ωB97X-D3(BJ) predicts that the complex of In(CH3)2Cl with Ti(CH3)Cl3 formed when In(CH3)3 and TiCl4 exchange ligands in the gas phase (singlet) has an interatomic distance R(In-C) for the bond cleaved during the reaction of 5.04 angstrom, a Mayer bond order of the In–C bond broken in the reaction of 0.00, an interatomic distance R(Ti-Cl) for the bond cleaved during the reaction of 2.46 angstrom, a Mayer bond order of the Ti–Cl bond broken in the reaction of 0.63, a d(In–Cl) for the bond formed by the reaction of 2.54 angstrom and a MBO of the In–Cl bond that forms in the reaction of 0.43.